ZrCuSiAs (No. 129), +2% biaxial strain in the (001) plane, indexed on the ordered cell by PBE -> electronic density of states near the Fermi level (within about 0.4 eV) 0.202 states/eV per atom